Calculations on Nb$_6$STe (F4$_1$32) (superlattice with 2/2 periodicity) with DFT (r2SCAN) yield a volume of 17.2 Å³/atom. Calculations on a sheet of NiO2 (two layers, turned 180°, O over Ni) with rVV10 yield an ionization potential of 8.13 eV. With DFT (LDA), we obtain for SrO (P63/mmc) a shear modulus (Hill average) of 52.63 GPa, a Young's modulus (Hill average) of 134.4 GPa, an elastic constant C11 of 165.8 GPa, an elastic constant C12 of 76.67 GPa, an elastic constant C13 of 42.80 GPa and an elastic constant C33 of 250.7 GPa. In experiments on SrO (Fm-3m), the Young's modulus is 142.3 GPa (300 K, Hill average of single-crystal elastic constants). In experiments on SrO (cubic, Fm-3m), the shear modulus is 59 GPa (293 K, polycrystal average from single-crystal data). With DFT-PBEsol, we obtain for AuNiPt$_8$Ru$_2$ (Pmm2) (superlattice with 1/1 periodicity) a theoretical band gap of 0.00 eV. Calculations on Au$_2$ScTi (P2/m) (superlattice with 2/2 periodicity) with DFT (r2SCAN) yield a longitudinal speed of sound in a polycrystal of 3.829 km/s, a transverse speed of sound in a polycrystal of 1.580 km/s and an elastic Debye temperature of 202.8 K. With PET-OMat-S (machine-learned potential), we obtain for Zr8Rh2FeNi (P422) (1 + 1 superlattice) a volume of 19.4 Å³/atom. With hybrid DFT (HSE06), we obtain for Cu3FeSe2S2 (Cmm2) (1 + 1 superlattice) a theoretical band gap of 0.00 eV. With LAK, we obtain for PtTi$_2$ (I4/mmm) a density of states within about 0.4 eV of the Fermi level of 0.593 states/eV per atom. Calculations on Al$_2$NbTi (P4/mmm) (superlattice with 3/3 periodicity) with DFT (r2SCAN) (remark: doubtful: the k-mesh, or the interpolation on it, may be too coarse) yield a density of states within about 0.4 eV of the Fermi level of 0.587 states/eV per atom. Calculations on AuCaCoGeSi (P$\bar{4}$m2) (superlattice with 2/2 periodicity) with DFT-PBEsol yield a density of 7.692 g/cm³, a mean distance to the nearest neighbour of 2.565 Å, a lattice constant a of 4.083 Å, a lattice constant c of 10.28 Å, a mean distance from Si to its 5 nearest neighbours of 2.405 Å and a mean distance from Ge to its 5 nearest neighbours of 2.486 Å. Calculations on Au$_6$CuIn$_2$Pd (P3m1) (superlattice with 1/1 periodicity) with hybrid DFT (HSE06) yield a theoretical band gap of 0.00 eV. With LAK, we obtain for LuY (P$\bar{6}$m2) (superlattice with 1/1 periodicity) a density of states within about 0.4 eV of the Fermi level of 1.524 states/eV per atom. Calculations on SrNiRuSiGe (Imm2) (3 + 3 superlattice) with SevenNet-0 (machine-learned potential) yield a formation energy of -0.61 eV/atom. With SevenNet-l3i5 (machine-learned potential), we obtain for NaSmTe$_2$ (R$\bar{3}$m) a formation energy of -1.35 eV/atom. With BEEF-vdW, we obtain for CuMnNaSe$_2$ (P3m1) a magnetic moment of 1.00 μB/atom. With DFT-PBEsol, we obtain for AsCuGeTe (R3m) a formation energy of -0.01 eV/atom.